Calculated properties

| Compound | Space group | System | Functional | Remark | Result |
|---|---|---|---|---|---|
| InGa2P2Sb(11-20) slab | No. 156 | 4.1 Å slab | revPBE | doubtful: it includes the strain energy of another functional's geometry | surface energy 0.22 J/m² |
| CaCdGeP2 | P63mc | Ag substituting for Cd, 1 in 6 | PBEsol | - | substitution energy 0.62 eV |